First-principles data

With r²SCAN ΔSCF on r²SCAN+rVV10 geometries, we obtain for an N atom (in C9H24HfN3; bonded to 2 C and Hf; accepting an H bond from O) of the adsorbed product of the step O-H* + Hf(NEtMe)4 → O-Hf(NEtMe)3* + HNEtMe on surface-hydroxylated bixbyite-structured In2O3(111) bearing 3.4 bridge-bonded OH per nm² (adsorption density 0.56 nm⁻²) (remark: not checked against measurements; the product may have lower forms) an initial-state part of the N 1s shift (relative to N bonded to 2 C and Hf in gaseous Hf(NEtMe)4) of -0.03 eV.
Calculations on an N atom (bonded to 2 C and Zr, and to Ti of the surface; N-C 1.46 to 1.47 Å, N-Zr 2.33 Å, N-surface Ti 2.26 Å; one of 2 alike) of intact adsorbed ZrCp(NMe2)3 on bare TiN(100) (coverage 0.86 per nm²) with r²SCAN ΔSCF on r²SCAN+rVV10 geometries (remark: its lab check passed, but had no case like this) yield an initial-state part of the N 1s shift (relative to the substrate's own line) of 0.75 eV.
With r²SCAN ΔSCF on r²SCAN+rVV10 geometries, we obtain for an N atom (bonded to 2 C and Zr) of intact adsorbed Zr(NMe2)4 on pristine Rh(111) (adsorption density 1.01 nm⁻²) (remark: not checked against measurements) an initial-state part of the N 1s shift (relative to N bonded to 2 C and Zr in gaseous Zr(NMe2)4, after adding the adsorbate-free surface's work function) of 1.70 eV.
With PBEsol ΔSCF on HSE06 geometries, we obtain for an N atom (bonded to 1 Si at 1.84 Å, 1 Al at 1.91 Å and 2 Ga at 1.98 to 2.06 Å; 5.1 Å from the defect's centre; 0.7 Å into the Al0.25Ga0.75N from the interface at the N face (000-1) of Al0.25Ga0.75N) at an N vacancy (charge +2; spin moment 1 μB; 1.8 Å into the amorphous Si3N4 from the interface at the N face (000-1) of Al0.25Ga0.75N) in a stack of Si3N4/Al0.25Ga0.75N (polar faces) (remark: atoms' shifts narrowly missed their lab check; one small model of the interface; not converged with the cell's size) an initial-state part of the N 1s shift (relative to the mean line inside the Al0.25Ga0.75N without the defect) of 1.11 eV.
With r²SCAN ΔSCF on r²SCAN+rVV10 geometries, we obtain for a surface N atom (bonded to 2 H, and to O of the adsorbate; 1.1 Å above the adsorbate-free surface's top heavy atom) beside reacted O3 (split into O2 (on Si) and H2NO (with NH2 from the slab, with no bond to the surface)) on β-Si3N4 (0001) with surface densities of 6.0 nm⁻² for NH2 and 6.0 nm⁻² for NH (adsorption density 0.67 nm⁻²) (remark: its lab check passed, but had no case like this; other products may be lower) an initial-state part of the N 1s shift (relative to the substrate's own line) of 4.16 eV.
Calculations on an N atom (bonded to 2 C and Si) of intact adsorbed SiH3(NiPr2) on 0.5 ML O(3-fold hollow)/Mo(110)-(2×1) (adsorption density 0.89 nm⁻²) with r²SCAN ΔSCF on r²SCAN+rVV10 geometries (remark: not checked against measurements; at best metastable, as a reacted form is lower) yield an initial-state part of the N 1s shift (relative to N bonded to 2 C and Si in gaseous SiH3(NiPr2), after adding the adsorbate-free surface's work function) of 1.42 eV.
With r²SCAN ΔSCF on r²SCAN+rVV10 geometries, we obtain for an N atom (bonded to 2 C and Si, and to Ta of the surface; one of 2 alike) of intact adsorbed SiMe2(NMe2)2 on distorted, bare (100) slab of cubic TaN (adsorption density 0.65 nm⁻²) (remark: its lab check passed, but had no case like this; the thin slab distorts; the surface is metastable, as it has a lower form; partly dissociated, with a bond stretched by over 18%; the slab is probably too thin, so it may be 0.4 eV off) an initial-state part of the N 1s shift (relative to the substrate's own line) of -0.42 eV.
With r²SCAN ΔSCF on r²SCAN+rVV10 geometries, we obtain for an N atom (bonded to 2 C and Ta; N-C 1.45 to 1.46 Å, N-Ta 1.98 Å) of intact adsorbed Ta(NMe2)5 on bare CoSi2(111), ending in a Si-Co-Si trilayer (coverage 0.91 per nm²) (remark: not checked against measurements; at best metastable, as a reacted form is lower) an initial-state part of the N 1s shift (relative to N bonded to 2 C and Ta in gaseous Ta(NMe2)5, 1.45, 1.45 and 1.98 Å from its heavy neighbours, after adding the adsorbate-free surface's work function) of 2.27 eV.
With r²SCAN ΔSCF on r²SCAN+rVV10 geometries, we obtain for an N atom (in C10H31N5Ta, which has no bond to the surface; bonded to 2 C and Ta; N-C 1.44 to 1.45 Å, N-Ta 2.02 Å) of reacted Ta(NMe2)5 (turned into C10H31N5Ta (with H from the slab, with no bond to the surface)) on Ru(0001) fully covered with fcc-site H (adsorption density 0.99 nm⁻²) (remark: not checked against measurements; other products may be lower) an initial-state part of the N 1s shift (relative to N bonded to 2 C and Ta in gaseous Ta(NMe2)5, the mean over its unlike such atoms, after adding the adsorbate-free surface's work function) of 2.82 eV.
With r²SCAN ΔSCF, we obtain for C on N's site in Si2N2O (space group Cmc21) (charge +1, atom: N with 3 Si at 1.72 to 1.76 Å, 2.8 Å from the defect) (remark: such values missed their lab check) an initial-state part of the N 1s shift (relative to the perfect crystal) of 1.19 eV.
With r²SCAN ΔSCF, we obtain for the O–N complex (O_i–N_Si) in silicon-I (charge +1, atom: N with 4 Si at 1.93 to 2.08 Å, part of the defect) (remark: such values missed their lab check; one k-point can split like atoms by about 0.3 eV) an initial-state part of the N 1s shift (relative to N on Si's site at charge -1) of 2.32 eV.
Calculations on an N atom (bonded to N and 2 C, and to Cu of the surface) of intact adsorbed Me2NNH2 on pristine Cu(111) (adsorption density 1.14 nm⁻²) with r²SCAN ΔSCF on r²SCAN+rVV10 geometries (remark: not checked against measurements) yield an initial-state part of the N 1s shift (relative to N bonded to N and 2 C in gaseous Me2NNH2, after adding the adsorbate-free surface's work function) of 3.10 eV.
Calculations on an N atom (in C6H18N3Si; bonded to 2 C and Si) of reacted SiH(NMe2)3 (split into C6H18N3Si (on Co) and H (on Co)) on bare Co(0001) (coverage 1.19 per nm²) with r²SCAN ΔSCF on r²SCAN+rVV10 geometries (remark: not checked against measurements; other products may be lower) yield an initial-state part of the N 1s shift (relative to N bonded to 2 C and Si in gaseous SiH(NMe2)3, after adding the adsorbate-free surface's work function) of 1.55 eV.
Calculations on an N atom (in C6H18HfN3; bonded to 2 C and Hf) of the adsorbed product of the step Hf(NMe2)4 → Hf(NMe2)3* + NMe2* on pristine Ir(111) (adsorption density 0.98 nm⁻²) with r²SCAN ΔSCF on r²SCAN+rVV10 geometries (remark: not checked against measurements; the product may have lower forms) yield an initial-state part of the N 1s shift (relative to N bonded to 2 C and Hf in gaseous Hf(NMe2)4, after adding the adsorbate-free surface's work function) of 2.17 eV.
Calculations on an N atom (in C6H18HfN3; bonded to 2 C and Hf) of the adsorbed product of the step Hf(NMe2)4 → Hf(NMe2)3* + NMe2* on pristine W(110) (adsorption density 0.88 nm⁻²) with r²SCAN ΔSCF on r²SCAN+rVV10 geometries (remark: not checked against measurements; the product may have lower forms) yield an initial-state part of the N 1s shift (relative to N bonded to 2 C and Hf in gaseous Hf(NMe2)4, after adding the adsorbate-free surface's work function) of 1.79 eV.
With r²SCAN ΔSCF on r²SCAN+rVV10 geometries, we obtain for an N atom (in C6H18N3Si; bonded to 2 C and Si, and to Al of the surface; one of 2 alike) of reacted SiH(NMe2)3 (split into C6H18N3Si (on Al and Ni) and H (on Ni)) on bare, unpassivated (110) NiAl (adsorption density 1.08 nm⁻²) (remark: not checked against measurements; other products may be lower) an initial-state part of the N 1s shift (relative to N bonded to 2 C and Si in gaseous SiH(NMe2)3, after adding the adsorbate-free surface's work function) of 2.76 eV.
Calculations on an N atom (bonded to 2 Si at 1.61 to 1.64 Å with an angle of 142°; 2.7 Å from the defect's centre; 3.5 Å into the amorphous Si3N4 from the interface at the Ga face (0001) of GaN) at an N vacancy (charge 0; spin moment 1 μB; 5.1 Å into the amorphous Si3N4 from the interface at the Ga face (0001) of GaN) in a stack of Si3N4/GaN (polar faces) with PBEsol ΔSCF on HSE06 geometries (remark: atoms' shifts narrowly missed their lab check; one small model of the interface; includes a wider rearrangement of the stack; atoms move off their sites) yield an initial-state part of the N 1s shift (relative to the same atom without the defect) of -1.47 eV and a final-state (screening) part of the N 1s shift (relative to the same atom without the defect) of -0.46 eV.
With r²SCAN ΔSCF on r²SCAN+rVV10 geometries, we obtain for an N atom (in C2H6N; bonded to 2 C, and to 2 La of the surface) of the adsorbed product of the step SiMe3(NMe2) → SiMe3* + NMe2* on adsorbate-free hexagonal La2O3(0001) (adsorption density 0.83 nm⁻²) (remark: not checked against measurements; the product may have lower forms) an initial-state part of the N 1s shift (relative to N bonded to 2 C and Si in gaseous SiMe3(NMe2)) of -0.48 eV.
Calculations on an N atom (in C11H22HfN3; bonded to 2 C and Hf; one of 2 alike) of reacted HfCp(NMe2)3 (split into C11H22HfN3 (on Al and Ru) and H (on Ru)) on bare, unpassivated (110) RuAl (adsorption density 1.00 nm⁻²) with r²SCAN ΔSCF on r²SCAN+rVV10 geometries (remark: not checked against measurements; other products may be lower) yield an initial-state part of the N 1s shift (relative to N bonded to 2 C and Hf in gaseous HfCp(NMe2)3, after adding the adsorbate-free surface's work function) of 1.14 eV.
With PBEsol ΔSCF on HSE06 geometries, we obtain for an N atom (bonded to 3 Si at 1.70 to 1.73 Å; 6.1 Å from the defect's centre; 1.9 Å into the amorphous Si4O5N2 from the interface) at a Si vacancy (charge -1; spin moment 1 μB; 1.8 Å into the Si from the interface) in a stack of Si4O5N2 on Si(001) (remark: atoms' shifts narrowly missed their lab check; one small model of the interface) an initial-state part of the N 1s shift (relative to the same atom without the defect) of -0.09 eV and a final-state (screening) part of the N 1s shift (relative to the same atom without the defect) of -0.06 eV.
With r²SCAN ΔSCF on r²SCAN+rVV10 geometries, we obtain for an N atom (in C5H9N2, which has no bond to the surface; bonded to 3 C; one of 2 alike) of reacted 1,3-dimethylimidazol-2-ylidene (turned into C5H9N2 (with H from the slab, with no bond to the surface)) on Si0.5Ge0.5(100)-(2×1), with one H on each dimer atom (coverage 0.82 per nm²) (remark: not checked against measurements; one random arrangement of the alloy; other products may be lower) an initial-state part of the N 1s shift (relative to N bonded to 3 C in gaseous IMe) of 1.30 eV.